Computed values

| Formula | Space group | Theory | Volume [Å3/atom] |
|---|---|---|---|
| SrPbHgO₂Cl₂ | Cm | DFT (r2SCAN) | 22.1 |